At the rigid-ion Morse (force field) level, SnGeSi2O8 in P1 shows a mean atomic volume of 16.6 A^3/atom.

At the HSE06@PBE level, the (11-20) surface of alpha-GeTe in R3m (8.3 Å film) shows an ionization potential (IP) of 4.74 eV.

At the PBEsol level, the (11-20) surface of YNbN2S in P-6m2 (3.6 Å film) shows an ionization potential (IP) of 6.11 eV.

Experimentally, GaSb (F-43m) has a shear modulus of 35.4 GPa (zincblende, isotropic polycrystal average), a Young's modulus of 85 GPa (polycrystal, 298 K), a C11 of 88.5 GPa (ZnS type, single crystal, adiabatic), a C12 of 40.4 GPa (cubic, 298 K), a C44 of 44.8 GPa (302 K, ultrasonic pulse-echo) and a Poisson's ratio of 0.3 (sphalerite). According to LDA, gallium antimonide (GaSb) has a polycrystalline shear modulus in the Voigt-Reuss-Hill approximation of 32.37 GPa, a Young's modulus E in the Hill approximation of 81.09 GPa, an elastic stiffness constant C11 of 85.40 GPa, an elastic stiffness constant C12 of 39.23 GPa, an elastic stiffness constant C44 of 40.60 GPa and a ν_H of 0.253.

According to MACE-MPA-0+D3(BJ) (machine-learned potential), I-site Se (Se_I) in B2 rubidium iodide (1 in 16) has a substitutional energy of 2.18 eV.

At the PBEsol level, VMnB₂ in No. 38 shows an E_form of -0.69 eV/atom.

At the PBEsol level, PtPdTe4 in P21/c shows a mean atomic volume of 23.8 A^3/atom.

According to PBEsol, Pb-site Sb (Sb_Pb) in PbSnSSe in No. 160 (1 in 7) has a substitutional energy of 1.13 eV.

At the PET-MAD-S 1.6 (machine-learned potential) level, NaNbSeS in P-6m2 shows an elastic stiffness constant C44 of 39.26 GPa, a ν_H of 0.236, a polycrystalline longitudinal sound velocity of 5.180 km/s, a polycrystalline transverse sound velocity of 3.044 km/s and a Debye temperature (elastic) of 375.8 K.

At the PBE level, Y₂TaNbO₈ in No. 3 shows a density ρ of 6.420 g/cm^3, an avg. NN distance r_NN of 1.982 Å, an a-axis length of 5.140 Å, a b-axis length of 5.501 Å, a unit cell dimension c of 5.335 Å and an angle between the a and c axes of the conventional cell of 96.25 deg.

According to PBEsol, the (010) surface of AlB₃N₃P in No. 8 (4.2 Å film) has an avg. NN distance r_NN of 1.556 Å, a slab thickness d between the centres of the outermost atoms of 3.481 Å and a shortest nearest-neighbor distance of 1.420 Å.

According to PET-OMat-S (machine-learned potential), the (11-20) surface of MgNiO₂ in No. 166 (4.5 Å film) has a surface energy σ of 2.20 J m⁻².